{"formula": "Ga2Al2BAs5", "sg": "P1", "case": "P1 order with 63% unlike pairs", "xc": "PBEsol", "remark": "doubtful: it relaxed to a cell whose proportions differ from the given one's by over 8%", "volume [Å³/atom]": 21}
{"formula": "La2CoAlO6", "sg": "R-3", "xc": "r2SCAN+rVV10", "electron band mass [m₀]": 1.28}